Relaxed structures from a DFT study of these cases:
- bulk wurtzite Al0.86B0.14N; ordered alloy with zigzag chains of the rarer cation, stress-free
- bulk rock-salt NbN; stress-free
- a shorted capacitor of wurtzite Al0.86B0.14N (0001) between N-ended NbN(111) electrodes; 8 cation planes thick, ordered alloy with zigzag chains of the rarer cation, rock-salt NbN strained to fit the film, single domain

They can include metastable forms, forms that only their symmetry keeps from distorting, and reference structures, such as a clean host or a free molecule. Many lattices were held, and may come from another functional. Learned potentials proposed many of the starting structures, and made any amorphous part.

A periodic stack of film and electrode (48 Al, 8 B, 84 N and 21 Nb atoms), relaxed in r2SCAN+rVV10 with its third lattice vector free:
161
Lattice="8.0151 0 0 -4.021 6.9563 0 -0.4701 0.0955 29.9447" pbc="T T T"
Al 5.301 0.937 0.02
B 0.191 0.371 0.318
N 4.463 3.943 1.737
N 1.707 5.017 1.679
N 0.215 0.072 1.776
N -0.535 3.018 1.829
N 5.227 0.997 1.886
N 2.223 1.797 1.859
N -1.302 6.137 1.901
Al 1.194 3.321 2.344
Al -1.785 4.333 2.253
Al 3.451 5.375 2.304
B 1.693 0.32 2.403
Al 6.976 1.337 2.407
Al 3.975 2.273 2.367
Al 0.511 6.309 2.363
N 1.537 0.31 4.053
N 4.005 2.311 4.248
N 1.228 3.368 4.227
N -1.735 4.279 4.184
N 3.502 5.533 4.231
N 0.52 6.307 4.244
N 7.053 1.202 4.294
B 0.082 0.038 4.729
Al -1.257 5.993 4.727
Al 5.227 0.991 4.772
Al 2.25 1.913 4.76
Al -0.522 2.99 4.753
Al 4.547 4.027 4.757
Al 1.76 5.054 4.791
N 0.223 0.057 6.435
N 5.231 1 6.649
N -0.556 3.043 6.634
N 4.521 3.975 6.638
N 2.228 1.788 6.673
N 1.737 5.013 6.664
N -1.309 6.123 6.659
B 1.665 0.325 7.12
Al 7 1.313 7.145
Al 3.996 2.275 7.177
Al 1.188 3.304 7.183
Al -1.759 4.35 7.178
Al 3.495 5.417 7.171
Al 0.509 6.332 7.183
N 1.52 0.299 8.843
N 7.047 1.19 9.07
N 4.015 2.317 9.061
N 1.21 3.358 9.06
N -1.723 4.275 9.056
N 3.51 5.534 9.086
N 0.507 6.327 9.064
B 0.059 0.033 9.503
Al 2.256 1.921 9.536
Al -1.253 5.994 9.54
Al 5.227 0.997 9.622
Al -0.522 2.964 9.614
Al 4.551 4.017 9.631
Al 1.744 5.054 9.616
N 0.229 0.07 11.263
N 5.23 1.004 11.502
N 2.222 1.762 11.473
N -0.563 3.044 11.486
N 4.521 3.953 11.512
N 1.727 5.008 11.494
N -1.332 6.143 11.476
B 1.702 0.34 11.599
Al 6.987 1.334 12.039
Al 3.488 5.397 12.025
Al 3.982 2.256 12.116
Al 1.177 3.297 12.075
Al -1.759 4.349 12.096
Al 0.513 6.335 12.076
N 1.213 3.37 13.926
N 3.528 5.551 13.942
N 0.504 6.326 13.929
N 7.044 1.181 13.969
N 3.97 2.318 13.995
N -1.675 4.268 13.96
B -3.956 6.991 14.13
N 1.47 0.306 14.191
Al 5.19 0.98 14.583
Al 2.198 1.982 14.648
Al -0.471 2.958 14.611
Al 4.604 4.024 14.575
Al 1.746 5.065 14.552
Al -1.224 5.988 14.599
N 5.138 1.013 16.441
N 4.738 3.934 16.422
N 1.796 5 16.397
N -1.087 6.061 16.447
N -0.383 2.994 16.521
N 2.129 2.163 16.563
Al 3.334 0.79 17.126
Al 3.02 3.789 17.13
Al 5.874 2.575 17.156
B 0.825 2.503 17.251
Al 0.073 4.813 17.275
Al -2.628 5.455 17.279
Al 2.103 6.607 17.275
N -4.053 6.646 17.605
N 0.796 2.853 18.717
N -1.632 4.862 18.806
N 1.209 5.944 18.819
N 3.044 0.891 18.936
N 5.907 1.943 18.92
N 3.522 3.875 18.932
N -3.836 6.91 18.956
Nb 4.718 0.594 20.141
Nb -0.447 1.61 20.116
Nb 2.431 2.557 20.106
Nb 5.292 3.555 20.138
Nb 0.107 4.557 20.084
Nb -2.127 6.529 20.134
Nb 2.952 5.514 20.161
N 1.279 5.881 21.439
N 2.989 0.965 21.471
N 5.914 1.923 21.535
N 0.753 2.911 21.472
N 3.597 3.867 21.51
N -1.574 4.92 21.492
N -3.808 6.91 21.476
Nb 6.579 0.158 22.799
Nb -0.887 3.348 22.806
Nb 1.91 4.318 22.838
Nb 4.643 5.254 22.826
Nb -0.359 6.372 22.776
Nb 4.178 2.181 22.895
Nb 1.453 1.372 22.954
N -0.48 1.652 23.884
N -2.094 6.498 23.893
N 0.12 4.627 24.024
N 4.865 0.648 24.064
N 2.408 2.59 24.124
N 5.396 3.639 24.058
N 3.142 5.658 24.171
Nb 3.535 3.86 25.21
Nb 1.346 5.872 25.192
Nb 6.098 1.858 25.535
Nb -1.649 5.168 25.583
N 4.304 2.271 26.367
N -0.972 3.34 26.395
N -0.36 6.286 26.393
N 1.955 4.347 26.463
N 6.508 0.329 26.574
N -3.261 5.334 26.555
N 1.506 1.312 27.11
Nb 0.781 3.093 27.183
Nb 3.375 1.017 27.434
Nb 3.827 6.523 27.825
N 2.974 5.341 29.059
N 0.721 3.379 29.206
N -0.003 6.504 29.226
N 3.55 2.227 29.264
N 0.976 0.323 29.491
N -2.183 4.356 29.468
N 6.663 1.208 29.588
Al 4.093 3.982 29.72
Al 1.218 5.152 29.662
Al -1.031 3.042 29.849
Al 1.805 1.975 29.891
Al -1.696 6.029 29.918
